DFT results

Sr6ScCr(BO3)6 (R-3) by HSE06 → computed energy gap 5.5 eV
CaGaP (Pnma, no. 62) by r2SCAN+rVV10 → computed energy gap 0.0 eV
α-Zn$_{2}$V$_{2}$O$_{7}$ by DD-r2SCANH with spin-orbit coupling → computed energy gap 5.0 eV
EuYIn (P6$_{3}$/mmc, no. 194) by r²SCAN → computed energy gap 0.0 eV
Mg$_{15}$PdS$_{16}$ (I4/mmm, no. 139), without spin polarization by r2SCANh → computed energy gap 1.4 eV
CdZr$_{4}$N$_{3}$ (P6$_{3}$/mmc, no. 194) by HSE06 → computed energy gap 0.0 eV
Cd$_{3}$BeTe$_{4}$ (I$\bar{4}$2m, no. 121) by HSE06+D3 → computed energy gap 2.2 eV
In$_{3}$AlSb$_{4}$ (P$\bar{4}$3m, no. 215) by r2SCAN+rVV10 → computed energy gap 0.6 eV